| Crystal | Symmetry | Case | Functional | Remark | ¹³C Fermi contact term a [MHz] | Anisotropic ¹³C HFC A_aniso (A∥ = A_iso + 2A_aniso) [MHz] | Voronoi spin population of the atom [electrons] |
|---|---|---|---|---|---|---|---|
| 4H-SiC | P63mc | Co(Si), 4H polytype, charge -1, spin 2, on the hexagonal site of Si, about Cs symmetry, nucleus: C with 4 Si at 1.88 to 1.89 Å, 4.77 Å from the atom with the most spin, mean of 2 alike | DD-PBE0 on HSE06 geometries | the ground state is unsure | 2.47 | 0.52 | 0.015 |